{"formula": "clean Mo(110) surface", "case": "surface Mo atom (bonded to 10 Mo, and to Zn of the adsorbate; level with the adsorbate-free surface's top heavy atom; one of 4 alike) beside the adsorbed product of the step ZnEt* → Zn* + Et* (earlier: ZnEt2 dissociates at its bond to Et), coverage 0.89 per nm²", "xc": "r2SCAN on r2SCAN+rVV10 geometries", "remark": "the product may have lower forms", "Bader charge of Mo (ground state) [e]": -0.07, "Bader charge of Mo (with the core hole, counting its charge) [e]": -0.52, "range of the initial-state Mo 3d5/2 shifts over the like atoms (highest less lowest) [eV]": 0.19}